At the r2SCAN+D4 level, calcium fluoride(111) surface [Fm-3m] (18.8 Å film) shows a calculated energy gap of 7.66 eV. In experiments on bulk CaF2 (Fm-3m), the band gap is 12.6 eV.
At the PBE level, ordered Hg0.5Zn0.5Se0.5Te0.5(11-20) surface [R3m] (6.6 Å film) shows an average distance from each atom to its closest neighbor of 2.571 Å, a z_max − z_min of the slab's atomic positions of 5.108 Å and a shortest interatomic contact of 2.456 Å.
At the HSEsol level, neutral Sb on the P site in ordered AlP0.25Sb0.25As0.5 [I-4] (32-atom cell) shows a calculated maximum bandgap in the neighbourhood of the Fermi energy of 1.596 eV and a calculated E_LUMO − E_HOMO of 1.596 eV.
At the PBEsol level, a substitutional Co impurity at the Fe site in L12-ordered Fe3Pt (16.7% Co) shows a D(E) averaged from about 0.4 eV below to about 0.4 eV above EF of 1.071 states/eV per atom, a spin polarization around the Fermi energy of -46.71 %, a net spin magnetisation per cell of 15.87 Bohr magnetons and a highest spin moment of any atom of 2.691 Bohr magnetons.
According to PBE, PdNiGeSi(100) surface [Pmn21] (5.2 Å film) has a D(E) averaged from about 0.2 eV below to about 0.2 eV above EF of 0.443 states/eV per atom.
According to HSEsol, RbCuTe(100) surface [P4/nmm] (9.4 Å film) has a conduction band minimum below the vacuum level of 2.09 eV.
According to HSE06@PBE, the (110) surface of BN [F-43m] (6.4 Å film) has a conduction band minimum below the vacuum level of 3.78 eV. As measured, BN (cubic, F-43m) has an electron affinity of -0.3 eV.
According to PET-OMat-S (machine-learned potential), B1 indium nitride has a highest Gamma-point phonon wavenumber of the calculated cell of 453.7 1/cm.
According to PBEsol, TiMoN2 [P-6m2] has a D(E) averaged from about 0.2 eV below to about 0.2 eV above EF of 0.433 states/eV per atom and an average Fermi velocity of 4.487 10⁵ m/s.
At the PBE level, Na3Ta2SbO9 [P-3m1] (remark: doubtful: it includes the strain energy of another functional's geometry) shows a ΔE_mix vs. Pm-3m NaTaO3 and Pm-3m NaSbO3 of -36.69 meV atom⁻¹.
According to r2SCAN, a substitutional Ta impurity at the Nb site in Hf2Ti2NbN5 [R3m] (1 in 4) has a D(E) averaged from about 0.4 eV below to about 0.4 eV above EF of 0.369 states/eV per atom.
According to r2SCAN, chalcopyrite silver aluminum sulfide(110) surface (9.9 Å film) has a conduction band minimum below the vacuum level of 3.80 eV.
According to PBEsol, Mn2Fe2Co(110) surface [C2/m] (11.1 Å film) has an electron work function of 4.44 eV.
At the r2SCAN+D3(BJ) level, a sheet of ordered PtS0.25Se1.75 [Pm] (2 layers) (remark: doubtful) shows an ionisation energy of 5.47 eV.
At the LDA level, a substitutional Pb impurity at the Al site (next to 10 Al and 2 Mo) in MoAl5 [C2/c] (1 in 30) (remark: doubtful: it includes the strain energy of another functional's geometry) shows a ΔE_sub of 2.28 eV.
According to PBEsol, a sheet of WMoS4 (under +1% of biaxial strain in its plane) has an ionisation energy of 5.85 eV.